Simulation summary

Calculations on a dilute Ge dopant in Pt2Si (I4/mmm, tetragonal) with r2SCAN meta-GGA yield an enthalpy of solution of Ge substituting for Pt of 1.84 eV, a heat of solution of germanium on the platinum sublattice at the solubility limit of 1.90 eV, a change in supercell volume on replacing one platinum atom with germanium of 3.5 Å³ and a binding energy between a vacancy and substitutional germanium on the platinum site of 0.50 eV.